{"compound": "InGaZnO4 (amorphous, low density, 5.24 g/cm³)", "system": "O atom (bonded to 1 In and 2 Ga; 3.05 Å from the defect) at an O vacancy holding one H (charge +1; as H on metal; the missing O was bonded to 2 Ga and 1 Zn; nearest metals Ga at 1.7 Å, Zn at 1.8 Å, Ga at 2.8 Å, Zn at 3.4 Å and Ga at 3.7 Å)", "method": "HSE06 on r²SCAN geometries", "remark": "such values missed their lab check; a learned potential made the glass; the structure isn't a minimum in HSE06; includes a lasting rearrangement of the glass", "¹⁷O quadrupole coupling constant (C_Q) [MHz]": 4.79}